When ordered ScTiSi0.5Ge0.5 (space group #74) is calculated with HSE06 hybrid DFT, the aggregate compressional wave velocity V_P is 6.738 km/s, the transverse sound velocity v_t of the polycrystalline aggregate is 3.877 km/s and the θ_D^el is 486.9 K.